Simulation summary

[DFT-PBEsol] Ag3CuSe2 (space group R32), -1% equibiaxial strain in (11-20): volume = 20 Å³ per atom
[GW (G0W0 from r2SCAN)] hexagonal InGaO3 (space group P63/mmc), +3.38% [11-20]/[0001] shear strain: computed E_gap = 3.3 eV; vs measured: unstrained InGaO3 (β-Ga2O3 type, C2/m): band gap = 3.3 eV (approximate)
[PET-OMAD-S (machine-learned potential)] Ag7Zn3 (space group C2/m), under biaxial strain of -3% in the (001) plane, other dimensions fixed: energy relative to the unstrained structure = 23.27 meV/atom, direction-averaged in-plane stress σ_ip (positive for tension) = -8.532 GPa
[DFT-r2SCAN] RbRuS2 (space group C2/c), at 4.5 GPa: volume = 23 Å³ per atom
[SOGGA] Mn3NbIn8 (space group P3m1), at 10 GPa: density of states within about 0.4 eV of the Fermi energy = 0.473 states/eV per atom, DOS spin polarization near E_F = -13.57 %, largest single-site spin moment (m_max) = 3.721 μB
[rev-vdW-DF2] Al2TeSe (space group P-6m2): electron band mass = 0.54 m_0
[r2SCAN+SOC] Sc6Zr3SO2 (space group C2/m): computed E_gap = 0.0 eV
[rVV10] Hf2SnV2Se10 (space group P-3m1): volume = 24 Å³ per atom
[PET-OMat-S (machine-learned potential)] CrRu2ZnGa (space group Pmmn): E_f = -0.1 eV atom⁻¹
[EAM (force field)] PdPt2Ni8 (space group C2/m): volume = 12 Å³ per atom
[rVV10] C2H12Ga2N2 (space group P21/c), at 1.5 GPa: volume = 9 Å³ per atom
[DFT-PBEsol] ZrSn2 (space group P6422): density of states within about 0.2 eV of the Fermi energy = 0.440 states/eV per atom
[DFT-r2SCAN] Sr2TiO3F2 (space group P4/nmm): E_f = -3.7 eV atom⁻¹
[DFT-HSE06] antimony sesquioxide (space group P63mc): lattice parameter a = 7.450 Å, c-axis lattice parameter = 5.680 Å, theoretical density = 7.091 g/cm³, ⟨d_NN⟩ = 2.073 Å, shortest Sb–neighbor distance in the first coordination shell = 1.981 Å, longest Sb–X distance (X = first-shell neighbor) = 2.195 Å; vs measured: Sb2O3 (phase not stated): density = 5.67 g/cm³ (printed as specific gravity)
[PET-OMat-S (machine-learned potential)] MnCoCu2Te4 (space group P-42m): volume = 24 Å³ per atom
[r2SCAN+D3(BJ)] PtTa2S4Se2 (space group C2/m), at 1.5 GPa: lattice parameter a = 11.90 Å, lattice parameter b = 3.289 Å, c-axis lattice parameter = 9.847 Å, theoretical density = 7.961 g/cm³, ⟨d_NN⟩ = 2.417 Å, shortest Ta–neighbor distance in the first coordination shell = 2.469 Å